Crystal; Space group; Case; Method; Remark; Result
VRh; P2/m; (001) surface, 13.0 Å film; PET-OMat-S (machine-learned potential); -; E_surf 2.19 J m⁻²
HfZr₂Se₂Te₄; P1, no. 1; Sb(Te) defect (site 1 of 4), 1 out of 16; DFT-LDA; -; density of electronic states g(E) within roughly 0.4 eV on either side of the Fermi level 0.271 states/eV per atom
MgHf₄Se₈; R-3m, no. 166; -; WC; -; density of electronic states g(E) within roughly 0.4 eV on either side of the Fermi level 0.342 states/eV per atom
D022 VAl₃; -; As(V) defect, 1 out of 9; SOGGA11; -; density of electronic states g(E) within roughly 0.4 eV on either side of the Fermi level 0.391 states/eV per atom
MnAl; -; (100) film, about 8 Å thick (on the ordered crystal's own axes), with Ga for the outermost Al; GGA-PBEsol; -; "⟨d_NN⟩ 2.573 Å; distance between the outermost atomic planes 6.677 Å; minimum distance d_min from a substitution site to any atom in the rest of the slab 2.583 Å"
Fe3Si; P63/mmc; (0001) surface, 8.1 Å film; HSEsol; -; total magnetic moment per atom 2.02 μB/atom
TiSi₃C₄; Amm2, no. 38; neutral Liᵢ defect, 64-atom supercell, referenced to the pure elements; HSE06 hybrid DFT; doubtful: it includes the strain energy of another functional's geometry; formation energy 1.20 eV
Y₃Sc₂InN₆; C2/m, no. 12; Hf(Y) defect (site 1 of 2), 1 out of 9; GGA-PBEsol; -; substitution energy -0.85 eV
MgRuNiGa; Pmmm; neutral Ru-on-Mg antisite, 32-atom cell; r2SCAN meta-GGA; -; "density of electronic states g(E) within roughly 0.4 eV on either side of the Fermi level 0.424 states/eV per atom; spin polarisation near the Fermi level -2.95 %; total spin moment m_s of the cell 2.539 μ_B; maximum local spin moment 1.506 μ_B"
SnPb₂CdTe₄; P2/m, no. 10; -; PET-OMAD-S (machine-learned potential); -; formation energy per atom -0.32 eV per atom
Sn₃GeS₄Se₄; P2/m, no. 10; P(S) defect (next to 3 Sn), 1 out of 8; r2SCAN+D3(BJ); -; "length of lattice vector a 5.948 Å; b 3.714 Å; unit cell dimension c 12.80 Å; average distance from the dopant site to its 3 nearest neighbors 2.602 Å; change in cell volume per atom -2.080 %"
Hf₂CN; R3m, no. 160; B(C) defect, 1 out of 7; MS0; doubtful: it includes the strain energy of another functional's geometry; substitution energy 1.46 eV